Calculated properties

rhombohedral Cd4MgCeSr3LiAs7 (No. 160) by DFT (PBEsol) -> net spin moment 0.0 Bohr magnetons per atom
cubic CoBe3S4 (No. 215) by DFT (r2SCAN) -> net spin moment 0.0 Bohr magnetons per atom
tetragonal Ce2O2Se (No. 139) by DFT (r2SCAN) -> net spin moment 0.4 Bohr magnetons per atom
monoclinic TaAsO6Te (No. 4) by r2SCAN+rVV10 -> net spin moment 0.0 Bohr magnetons per atom
orthorhombic ZnSc2B6 (No. 65) by DFT (r2SCAN) -> net spin moment 0.0 Bohr magnetons per atom
hexagonal NbRbS2 (No. 194) by r2SCAN+rVV10 -> net spin moment 0.0 Bohr magnetons per atom
K2ZrSb2Se6 (C2/m) by r2SCAN+rVV10 -> net spin moment 0.0 Bohr magnetons per atom
tetragonal GaIn4N5 (No. 136) by r2SCAN+rVV10 -> net spin moment 0.0 Bohr magnetons per atom
orthorhombic OsFeCa2O6 (No. 33) by r2SCAN+U -> net spin moment 0.0 Bohr magnetons per atom
Tl2MoS4 (Pnma) by r2SCAN+rVV10 -> net spin moment 0.0 Bohr magnetons per atom
tetragonal CoLiSiO4 (No. 91) by r2SCAN+U -> net spin moment 0.0 Bohr magnetons per atom
Ba8Hf3Zr5O24 (R-3m) by DFT (r2SCAN) -> net spin moment 0.0 Bohr magnetons per atom